Within r2SCAN, potassium bismuth iridium oxide (KBiIrO$_{6}$) [P312] is found to have a modulus of rigidity (G) of 21 GPa and a Young's modulus E of 55 GPa.

Within r2SCAN, yttrium titanium ruthenium oxide (YTiRuO$_{6}$) [P-31c] is found to have a modulus of rigidity (G) of 73 GPa and a Young's modulus E of 191 GPa.

Sc$_{2}$FeRh$_{4}$AlB$_{2}$ [P4/mbm] was studied in r2SCAN, where its modulus of rigidity (G) equals 118 GPa and its Young's modulus E equals 299 GPa.

Within r2SCAN, scandium beryllium carbide (Sc$_{2}$Be$_{3}$C$_{3}$) [P6$_{3}$/mmc] is found to have a modulus of rigidity (G) of 162 GPa and a Young's modulus E of 371 GPa.

Sc$_{2}$Ge$_{2}$TeF$_{13}$ [P-1] was studied in r2SCAN+rVV10, where its modulus of rigidity (G) equals 18 GPa and its Young's modulus E equals 45 GPa.

Within r2SCAN, hexagonal BiPO4 [P3121] is found to have a modulus of rigidity (G) of 42 GPa and a Young's modulus E of 104 GPa.

Within r2SCAN, LaTbMgAl intermetallic [F-43m] is found to have a modulus of rigidity (G) of 32 GPa and a Young's modulus E of 80 GPa.

In the lab, MgSiO3 (perovskite, Pnma) shows a shear modulus of 185 GPa (298 K). In the lab, MgSiO3 (phase not stated) shows a Young's modulus of 90 GPa (ceramic). Within r2SCAN, MgSiO3 [Cc] is found to have a modulus of rigidity (G) of 22 GPa and a Young's modulus E of 58 GPa.